Calculated properties

At the HSE level, nickel(II) iodide (R-3m) shows a calculated bandgap in the monolayer limit of 2.39 eV. According to r²SCAN, a (111)-oriented surface of Fe-Be compound FeBe5 (F-43m) (outermost layer Be, subsurface Be and Fe) has a work function Φ of 5.1 eV. At the r²SCAN level, CsBeAsO4(010) (Pna21) (outermost layer O, subsurface Cs, O and Be) shows an O surface-atom displacement along the outward normal, referenced to the slab center of -0.17 Å. At the r²SCAN level, a (001)-oriented surface of Cu2GaF6 (copper gallium fluoride) (Pnnm) (outermost layer Cu, subsurface 2 F) shows a sphere-integrated magnetisation of the outermost copper atoms of 0.24 Bohr magnetons. At the r²SCAN level, a (20-1)-oriented surface of HfZr5N5 (hafnium zirconium nitride) (C2/m) (outermost layer Zr3N2, subsurface HfZr2N3) shows a work function Φ of 2.8 eV. At the r²SCAN level, pyrite-type copper disulfide(110) (outermost layer S, subsurface Cu2S2) shows a work function Φ of 5.4 eV. According to HSE, In2TeSe2 (C2/m) has a calculated bandgap in the monolayer limit of 1.10 eV. At the r²SCAN level, a (110)-oriented surface of Zr5Ge4 (zirconium germanide) (P41212) (outermost layer half a layer of Zr, subsurface 2 Ge) shows a Zr surface-atom displacement along the outward normal, referenced to the slab center of -0.19 Å.